Computed values

[HSE06+D3(BJ)] Mo-on-Al substitution near the interface between an amorphous Al2O3 overlayer and a MoS2 monolayer, a-Al2O3 side, 5.0 Å from interface 1, site with 4 O nearest neighbors (remark: one site in one model; one charge is only metastable; the glass itself may hold the carrier; includes a wider rearrangement of the stack; not converged with the cell's size; this method missed its lab check; includes rebonding): ε_vert(+3 → +2) − E_VBM(monolayer MoS2) = 1.21 eV, reorganisation energy released in charge state +2 after vertical charge transition from +3 = 1.27 eV, ΔQ (+3/+2) = 4.3 amu^½ Å